LAK on r2SCAN geometries predicts that an O atom (bonded to 3 In and 1 Ga at 1.83 to 2.35 Å) in underdense amorphous InGaZnO<sub>4</sub> of density 5.24 g/cm³ (melt-quench model no. 7, without defects) (remark: such values missed their lab check; a learned potential made the glass) has a C_Q (e²qQ/h) of ¹⁷O of -2.63 MHz.

r²SCAN predicts that an O atom (bonded to 3 In and 1 Zn at 2.01 to 2.23 Å) in amorphous In-Ga-Zn-O (In:Ga:Zn = 2:1:1) (melt-quench model no. 7, without defects) (remark: such values missed their lab check; a learned potential made the glass) has a C_Q (e²qQ/h) of ¹⁷O of -1.77 MHz and an EFG tensor asymmetry of 0.76.

r²SCAN gives an O atom (bonded to 2 In, 1 Ga and 1 Zn at 1.88 to 2.29 Å) in amorphous In-Ga-Zn oxide (In:Ga:Zn = 2:1:2) (defect-free, quenched sample 4) (remark: such values missed their lab check; a learned potential made the glass) a C_Q (e²qQ/h) of ¹⁷O of 2.33 MHz and an EFG tensor asymmetry of 0.67.

r2SCAN with semicore states gives an O atom (bonded to 3 In and 1 Zn at 2.12 to 2.19 Å) in amorphous In-Zn oxide (In:Zn = 1:3) (defect-free, quenched sample 4) (remark: such values missed their lab check; a learned potential made the glass) a C_Q (e²qQ/h) of ¹⁷O of 3.99 MHz.

r²SCAN predicts that an O atom (bonded to 1 In and 2 Ga; 3.21 Å from the defect) at an O vacancy holding one H (charge -1; as H on metal; the missing O was bonded to 2 Ga and 1 Zn; nearest metals Zn at 1.9 Å, Ga at 2.0 Å, Ga at 2.7 Å, Ga at 3.2 Å and In at 3.4 Å) in amorphous In-Ga-Zn-O (In:Ga:Zn = 1:3:2) (remark: such values missed their lab check; a learned potential made the glass; metals trap two of the electrons, and in HSE06 such forms are almost never as stable as charge +1) has a C_Q (e²qQ/h) of ¹⁷O of 5.19 MHz and an EFG tensor asymmetry of 0.49.

HSE06 on r2SCAN geometries gives an O atom (bonded to 2 In and 1 Ga; 2.62 Å from the defect) at an O vacancy holding two H (charge +2; as one H on metal and a hydroxyl; the missing O was bonded to 1 In, 1 Ga and 2 Zn; nearest metals Ga at 1.8 Å, Zn at 2.1 Å, In at 2.5 Å, Zn at 2.9 Å and Zn at 3.5 Å) in amorphous In-Ga-Zn-O (In:Ga:Zn = 4:2:3) (remark: such values missed their lab check; a learned potential made the glass) a C_Q (e²qQ/h) of ¹⁷O of -4.43 MHz.

LAK on r2SCAN geometries predicts that an O atom (neighbours Zn at 1.91 Å (which has 4 O), In at 2.04 Å (5 O), In at 2.10 Å (5 O); 3.45 Å from the defect) at an O vacancy holding one H (charge -1; as H on metal; the missing O was bonded to 2 In and 1 Ga; nearest metals Ga at 2.0 Å, In at 2.7 Å, In at 3.0 Å, In at 3.1 Å and In at 3.4 Å) in amorphous In-Ga-Zn oxide (In:Ga:Zn = 10:1:1) (remark: such values missed their lab check; a learned potential made the glass; it may ionize in a larger cell; metals trap two of the electrons, and in HSE06 such forms are almost never as stable as charge +1; includes a lasting rearrangement of the glass) has a C_Q (e²qQ/h) of ¹⁷O of 4.75 MHz and an EFG tensor asymmetry of 0.52.

LAK on r2SCAN geometries predicts that an O atom (of a hydroxyl; neighbours Ga at 1.88 Å (which has 4 O), Ga at 1.96 Å (4 O); H at 0.991 Å; 0.99 Å from the defect) at interstitial H (charge +1; as a hydroxyl; nearest metals Ga at 2.4 Å, Ga at 2.4 Å, In at 2.9 Å, In at 3.1 Å and Ga at 3.1 Å) in amorphous In-Ga-Zn-O (In:Ga:Zn = 2:2:1) (remark: such values missed their lab check; a learned potential made the glass) has a C_Q (e²qQ/h) of ¹⁷O of 6.60 MHz and an EFG tensor asymmetry of 0.80.